appearance of O⁺ from gaseous Ga(O)H under electron impact (co-products: GaH + 2 e⁻) / PBE0-D3(BJ)//ωB97X-D3(BJ) (remark: not checked against measurements) / thermodynamic threshold energy at 0 K 18.03 eV